GGA-PBEsol gives KUS2 (R-3m) a Hubbard-I promotion energy of an f electron into empty conduction states of 0.9 eV. GGA-PBEsol predicts that Sm2Au9Al3 (C2/c) has a Hubbard-I promotion energy of an f electron into empty conduction states of 5.7 eV. GGA-PBEsol predicts that Li3Sm3Te2O12 (Ia-3d) has a Hubbard-I promotion energy of an f electron into empty conduction states of 6.7 eV. GGA-PBEsol gives Tm3As2S3 (I4/mmm) a Hubbard-I promotion energy of an f electron into empty conduction states of 5.9 eV.